DFT results

| Compound | Theory | Remark | Result |
|---|---|---|---|
| Sc on BP(110) | r²SCAN with HSE06 band edges | this method failed a lab check: a barrier's change between two contacts on one III–V crystal; this method failed a lab check: a barrier's change between two nitrides or other such compounds on Si or Ge | electron barrier 1.27 eV; hole barrier 0.674 eV |
| film of Fm-3m Pt (100) on P-3m1 Sm2O2S (01-11) | r²SCAN+rVV10 with HSE06 band edges | this method failed a lab check: a barrier's change between two metals on one substrate; 4f levels left out | electron barrier 2.00 eV; hole barrier 1.93 eV |
| Pa-3 PdSb2(100) on R-3m YOF(0001) | r²SCAN+rVV10 with HSE06 band edges | this method failed a lab check: a barrier's change between two metals on one substrate | electron barrier 3.64 eV; hole barrier 3.02 eV |
| Fm-3m Ag(100) on Pm-3m SrTiO3(100) | r²SCAN+rVV10 with HSE06 band edges | this method failed a lab check: a barrier's change between two metals on one substrate | electron barrier 0.201 eV; hole barrier 3.13 eV |
| film of CoGa on In2AsP (001) | r²SCAN with HSE06 band edges | this method failed a lab check: a barrier's change between two contacts on one III–V crystal; this method failed a lab check: a barrier's change between two nitrides or other such compounds on Si or Ge | electron barrier 0.0578 eV; hole barrier 0.693 eV |
| film of Fm-3m Ac (111) on R-3m B6O (0001) | r²SCAN+rVV10 with HSE06 band edges | this method failed a lab check: a barrier's change between two metals on one substrate | electron barrier 0.299 eV; hole barrier 2.50 eV |
| Hf(0001) on YF3(001) (β-YF3 structure) | r²SCAN+rVV10 with HSE06 band edges | - | electron barrier 3.11 eV |
| film of Pnma Pt2Ge3 (100) on Pmc21 AlGaN2 (010) [wurtzite (10-10)] | r²SCAN+rVV10 with HSE06 band edges | this method failed a lab check: a barrier's change between two metals on one substrate | electron barrier 1.98 eV; hole barrier 2.41 eV |
| film of Cmce Ga (111) on Fm-3m CaS (100) | r²SCAN+rVV10 with HSE06 band edges | this method failed a lab check: a barrier's change between two metals on one substrate | electron barrier 0.768 eV; hole barrier 2.63 eV |
| film of Fm-3m HfN (100) on P63mc GaN (10-10) | r²SCAN+rVV10 with HSE06 band edges | this method failed a lab check: a barrier's change between two metals on one substrate | electron barrier 1.39 eV; hole barrier 1.81 eV |
| Re(0001) on Al2O3(01−12) (corundum structure) | r²SCAN+rVV10 with HSE06 band edges | - | electron barrier 4.01 eV |
| Rh (001)/SiO2 (0001) (quartz type) interface | r²SCAN+rVV10 with HSE06 band edges | - | electron barrier 2.87 eV |
| Fddd TiGe2(010) on F-43m BN(111)B | r²SCAN+rVV10 with HSE06 band edges | this method failed a lab check: a barrier's change between two metals on one substrate | electron barrier 3.95 eV; hole barrier 1.84 eV |
| film of Pnma SrNbO3 (101) on Fm-3m SrO (100) | r²SCAN+rVV10 with HSE06 band edges | this method failed a lab check: a barrier's change between two metals on one substrate | electron barrier 0.691 eV; hole barrier 4.08 eV |
| film of Im-3m W (110) on Pnma YAlO3 (001), coincidence cell 3 | r²SCAN+rVV10 with HSE06 band edges | this method failed a lab check: a barrier's change between two metals on one substrate | electron barrier 3.20 eV; hole barrier 4.16 eV |
| monolayer GaS on TaN(100) | r²SCAN+rVV10 with HSE06 band edges | the sheet didn't stay whole; this method failed a lab check: a barrier's change between two contacts, against spectra | electron barrier 0.717 eV; hole barrier 2.56 eV |
| film of P63/mmc RhTe (10-10) on Pmc21 AlGaN2 (100) [wurtzite (11-20)] | r²SCAN+rVV10 with HSE06 band edges | this method failed a lab check: a barrier's change between two metals on one substrate | electron barrier 2.23 eV; hole barrier 2.16 eV |
| film of Fm-3m Pt (100) on Pm-3m PbTiO3 (100) | r²SCAN+rVV10 with HSE06 band edges | this method failed a lab check: a barrier's change between two metals on one substrate | electron barrier 0.573 eV; hole barrier 2.13 eV |
| film of Pm-3m YZn (110) on Fm-3m SrF2 (111) | r²SCAN+rVV10 with HSE06 band edges | this method failed a lab check: a barrier's change between two metals on one substrate | electron barrier 2.20 eV; hole barrier 6.87 eV |
| I4/mcm Cr5B3(101) on Immm Na2PtO2(010) | r²SCAN+rVV10 with HSE06 band edges | this method failed a lab check: a barrier's change between two metals on one substrate | electron barrier 1.73 eV; hole barrier 1.46 eV |
| film of Na on Ge (110) | r²SCAN with HSE06 band edges | - | electron barrier 0.686 eV; hole barrier -0.0334 eV |
| V on AlGaAs2(001) | r²SCAN with HSE06 band edges | this method failed a lab check: a barrier's change between two contacts on one III–V crystal; this method failed a lab check: a barrier's change between two nitrides or other such compounds on Si or Ge | electron barrier 1.06 eV; hole barrier 0.682 eV |
| Fm-3m ZrC(100) on R3m GeTe(11-20) | r²SCAN+rVV10 with HSE06 band edges | this method failed a lab check: a barrier's change between two metals on one substrate | electron barrier 0.786 eV |
| Cmcm TiSi2(001) on Fm-3m NaBr(100) | r²SCAN+rVV10 with HSE06 band edges | this method failed a lab check: a barrier's change between two metals on one substrate | electron barrier 2.24 eV; hole barrier 3.10 eV |